Simulation summary

Crystal & Symmetry & Functional & Result \\
\hline
LiNi2MnO4 & C2/c & r²SCAN+U & max. atomic moment 3.43 μB; saturation magnetisation μ_0M_s 0.00 T; FM stabilisation energy against the most favourable competing order -2 meV per magnetic atom \\
LuSeBr & Pmmn & DD-RSH-CAM with spin-orbit coupling & calculated band gap E$_g$ 3.72 eV \\
BiFeO3 & R3m & r²SCAN+U & calculated band gap E$_g$ 2.69 eV \\
CsNa$_2$CuO$_2$ & I4/mmm & r²SCAN+rVV10 & density ρ 4.39 g cm⁻³; energy relative to competing phases -8 meV/atom; cohesive energy per atom 3.39 eV per atom \\